Calculated properties

MACE-MPA-0 (machine-learned potential) gives B27 TiSi (-0.5% equibiaxial strain in (001)) an energy difference ΔE with respect to the unstrained lattice of 0.707 meV/atom and an average in-plane stress (tensile positive) of -1.550 GPa.
PET-OMAD-S (machine-learned potential) predicts that rhombohedral Al$_5$InN$_4$As$_2$ in R3 has a c$_{44}$ of 27.12 GPa, a polycrystalline Poisson's ratio ν (Hill average) of 0.321, a v$_L$ (polycrystal) of 6.320 km s⁻¹, a polycrystalline shear wave velocity of 3.247 km s⁻¹ and a Θ$_D$ (elastic) of 430.6 K.